Computed values

orthorhombic gallium(III) arsenate in C222_1, No. 20; HSE06; computed minimum direct band gap: 5.44 eV
orthorhombic HfCuTlSe3 in Cmcm, No. 63, temperature: 300; Boltzmann equation in PET-MAD, on a structure that the potential relaxed and DFT didn't; relative weight of the Wigner coherence term in κ_lat at 300 K (BTE with an ML interatomic potential): 14 %; four-phonon scattering fraction for heat-carrying phonons at 300 K (BTE, MLIP): 17 %; phonon mean-free-path at a normalised accumulated thermal conductivity of 0.5 at 300 K (Peierls–Boltzmann equation, ML interatomic potential): 4.0 nm
MgPtAl2 in Cmcm, element: Pt; PBEsol, harmonic; PBEsol rms displacement of Pt along one axis at 298 K: 0.072 angstrom
monoclinic ordered TeI0.5Br0.5 in C2/m, No. 12; a calculation of effective masses (r²SCAN on HSE06+D3's structure, without spin-orbit coupling); hole effective mass in the lightest direction: 0.96 m0; hole effective mass in the heaviest direction: 1.67 m0; VB1–VB2 splitting at the VBM: 0.56 eV; closest approach in energy of the next band to the lowest conduction band in the vicinity of the CBM: 0.12 eV; minimum energy spacing between the highest and second-highest valence bands near the band edge: 0.32 eV; larger of the average electron and hole effective masses in r2SCAN: 1.20 m0
monoclinic Cs2GeSe4 in C2/m, No. 12; r²SCAN+rVV10; conduction-band density of states effective mass: 2.34 m0; smallest principal value of the conduction-band effective mass tensor: 0.46 m0; electron effective mass in the heaviest direction: 4.02 m0; splitting between the lowest and next conduction bands at the conduction band minimum: 0.29 eV; density of states effective mass of holes m_dh: 1.79 m0; hole effective mass in the lightest direction: 0.35 m0
Re2AlSi2 in I4/mmm; PBEsol with the coupling to phonons; γ: 9.97 mJ/(mol K²)
tetragonal Zn2Au2Sr in I4/mmm, No. 139; r²SCAN; ρ: 9.52 g cm⁻³; cohesive energy per atom: 2.86 eV/atom; D(E_F): 0.415 per eV per atom
orthorhombic LiK2BP2 in Immm, No. 71; a fit to the RPA's screening (on r²SCAN's bands); screening wavenumber: 1.11 Å⁻¹
hexagonal IrMgB in P6_222, No. 180; r²SCAN; atomic volume: 12.9 Å³ per atom
anatase-type ZrO2 in I41/amd; r²SCAN+rVV10; total magnetic moment per atom: 0.00 μB per atom
KCdP in P63/mmc; r²SCAN; formation energy: -0.48 eV/atom
orthorhombic GaRhY in Pnma, No. 62; r²SCAN; ρ: 7.69 g cm⁻³; cohesive energy per atom: 5.08 eV/atom; D(E_F): 0.57 per eV per atom